Calculations on an O atom (bonded to 2 In and 1 Ga; 3.33 Å from the defect) at interstitial H (charge -1; as a hydroxyl; nearest metals Zn at 2.3 Å, In at 2.6 Å, Ga at 2.7 Å, In at 2.8 Å and Ga at 2.8 Å) in amorphous In-Ga-Zn oxide (In:Ga:Zn = 1:1:4) with LAK on r2SCAN geometries (remark: such values missed their lab check; a learned potential made the glass; it may ionize in a larger cell; metals trap two of the electrons, and in HSE06 such forms are almost never as stable as charge +1) yield a C_Q(¹⁷O) of 2.85 MHz. With HSE06 on r2SCAN geometries, we obtain for an O atom (bonded to 2 In and 1 Ga at 1.83 to 2.11 Å) (the lower in coupling of 2 such) in In-Ga-O in the amorphous phase (In:Ga at. ratio 3:1) (defect-free, quenched sample 2) (remark: such values missed their lab check; a learned potential made the glass) a C_Q(¹⁷O) of 5.48 MHz. Calculations on an O atom (bonded to 3 In at 1.99 to 2.08 Å) in In-Ga-O in the amorphous phase (In:Ga at. ratio 2:1) (defect-free, quenched sample 1) with r2SCAN with semicore states (remark: such values missed their lab check; a learned potential made the glass) yield a C_Q(¹⁷O) of 5.07 MHz. With HSE06 on r2SCAN geometries, we obtain for an O atom (neighbours Ga at 1.89 Å (which has 5 O), Ga at 1.92 Å (4 O), Zn at 1.93 Å (4 O); 3.53 Å from the defect) at interstitial H (charge -1; as H on metal; nearest metals Ga at 1.7 Å, Zn at 1.8 Å, Zn at 2.6 Å, In at 3.0 Å and Ga at 3.1 Å) in melt-quenched amorphous InGaZnO4 (quench rate 270 K/ps) (remark: such values missed their lab check; a learned potential made the glass; usually not the lowest form at this charge) a C_Q(¹⁷O) of 5.69 MHz and a quadrupolar asymmetry parameter η_Q of 0.32. With r2SCAN with semicore states, we obtain for an O atom (bonded to 1 In and 2 Ga at 1.87 to 2.15 Å) in non-crystalline In–Ga–Zn oxide with [In]:[Ga]:[Zn] = 5:1:3 (defect-free, quenched sample 4) (remark: such values missed their lab check; a learned potential made the glass) a C_Q(¹⁷O) of 4.71 MHz. With HSE06 on r2SCAN geometries, we obtain for an O atom (bonded to 2 Ga and 2 Zn; 3.84 Å from the defect) at interstitial H (charge +1; as a hydroxyl; nearest metals Zn at 2.4 Å, Zn at 2.5 Å, Zn at 2.5 Å, Zn at 2.6 Å and Ga at 2.8 Å) in amorphous In-Ga-Zn oxide (In:Ga:Zn = 1:3:6) (remark: such values missed their lab check; a learned potential made the glass) a C_Q(¹⁷O) of -2.42 MHz. With r2SCAN, we obtain for an O atom (bonded to 1 In and 2 Ga; 2.62 Å from the defect) at an O vacancy holding one H (charge -1; as H on metal; the missing O was bonded to 2 In and 2 Ga; nearest metals In at 1.5 Å, Zn at 1.7 Å, In at 2.3 Å, Ga at 2.8 Å and Ga at 3.7 Å) in non-crystalline In–Ga–Zn oxide with [In]:[Ga]:[Zn] = 4:2:3 (remark: such values missed their lab check; a learned potential made the glass; metals trap two of the electrons, and in HSE06 such forms are almost never as stable as charge +1; the sign means little, as η is near 1) a C_Q(¹⁷O) of -4.00 MHz and a quadrupolar asymmetry parameter η_Q of 0.93. With r2SCAN, we obtain for an O atom (bonded to 4 Zn; 3.08 Å from the defect) at interstitial H (charge -1; as H on metal; nearest metals Zn at 1.6 Å, Zn at 1.9 Å, In at 2.9 Å, Zn at 3.0 Å and Zn at 3.0 Å) in In-Zn-O in the amorphous phase (In:Zn at. ratio 1:3) (remark: such values missed their lab check; a learned potential made the glass; usually not the lowest form at this charge; the sign means little, as η is near 1) a C_Q(¹⁷O) of 2.28 MHz and a quadrupolar asymmetry parameter η_Q of 1. Calculations on an O atom (bonded to 2 In and 2 Ga; 2.99 Å from the defect) at an O vacancy holding one H (charge -1; as H on metal; the missing O was bonded to 1 In and 3 Ga; nearest metals Ga at 1.5 Å, Ga at 2.1 Å, Ga at 2.1 Å, In at 2.3 Å and In at 3.5 Å) in In-Ga-O in the amorphous phase (In:Ga at. ratio 1:5) with LAK on r2SCAN geometries (remark: such values missed their lab check; a learned potential made the glass; metals trap two of the electrons, and in HSE06 such forms are almost never as stable as charge +1) yield a C_Q(¹⁷O) of 3.74 MHz. With r2SCAN, we obtain for an O atom (bonded to 3 In and 1 Ga; 2.72 Å from the defect) at interstitial H (charge -1; as a hydroxyl; nearest metals In at 2.6 Å, Ga at 2.6 Å, Ga at 2.8 Å, In at 2.8 Å and In at 3.1 Å) in non-crystalline In–Ga–Zn oxide with [In]:[Ga]:[Zn] = 10:1:1 (remark: such values missed their lab check; a learned potential made the glass; it may ionize in a larger cell; metals trap two of the electrons, and in HSE06 such forms are almost never as stable as charge +1; includes a lasting rearrangement of the glass) a C_Q(¹⁷O) of -2.49 MHz and a quadrupolar asymmetry parameter η_Q of 0.68. With HSE06 on r2SCAN geometries, we obtain for an O atom (bonded to 3 Ga at 1.84 to 1.90 Å) in amorphous Ga2O3 (defect-free, quenched sample 3) (remark: such values missed their lab check; a learned potential made the glass) a C_Q(¹⁷O) of 5.49 MHz. With r2SCAN, we obtain for an O atom (bonded to 2 In and 1 Ga; 3.77 Å from the defect) at an O vacancy (charge 0; the missing O was bonded to 1 In and 2 Ga; nearest metals Ga at 1.6 Å, In at 2.2 Å, Ga at 3.1 Å, Ga at 3.7 Å and In at 3.8 Å) in In-Ga-O in the amorphous phase (In:Ga at. ratio 1:1) (remark: such values missed their lab check; a learned potential made the glass) a C_Q(¹⁷O) of 4.82 MHz and a quadrupolar asymmetry parameter η_Q of 0.77. Calculations on an O atom (bonded to 4 In; 2.73 Å from the defect) at an O vacancy holding two H (charge 0; as two H on metals; the missing O was bonded to 4 In; nearest metals In at 2.0 Å, In at 2.1 Å, In at 2.9 Å, In at 3.2 Å and In at 3.6 Å) in In2O3 with an amorphous structure with r2SCAN (remark: such values missed their lab check; a learned potential made the glass; the structure isn't a minimum in HSE06) yield a C_Q(¹⁷O) of -2.13 MHz and a quadrupolar asymmetry parameter η_Q of 0.71. Calculations on an O atom (bonded to 1 In and 2 Ga at 1.90 to 2.21 Å) in non-crystalline In–Ga–Zn oxide with [In]:[Ga]:[Zn] = 3:2:1 (defect-free, quenched sample 2) with r2SCAN with semicore states (remark: such values missed their lab check; a learned potential made the glass) yield a C_Q(¹⁷O) of 6.17 MHz. Calculations on an O atom (bonded to 2 Ga and 1 Zn at 1.83 to 2.06 Å) in non-crystalline In–Ga–Zn oxide with [In]:[Ga]:[Zn] = 1:3:2 (defect-free, quenched sample 4) with HSE06 on r2SCAN geometries (remark: such values missed their lab check; a learned potential made the glass) yield a C_Q(¹⁷O) of 5.59 MHz. Calculations on an O atom (bonded to 2 In, 1 Ga and 1 Zn; 3.35 Å from the defect) at an O vacancy holding one H (charge +1; as H on metal; the missing O was bonded to 1 In, 1 Ga and 1 Zn; nearest metals Zn at 1.7 Å, In at 2.1 Å, Ga at 2.5 Å, Ga at 3.0 Å and Zn at 3.6 Å) in non-crystalline In–Ga–Zn oxide with [In]:[Ga]:[Zn] = 2:1:1 with HSE06 on r2SCAN geometries (remark: such values missed their lab check; a learned potential made the glass; includes a lasting rearrangement of the glass) yield a C_Q(¹⁷O) of -2.67 MHz.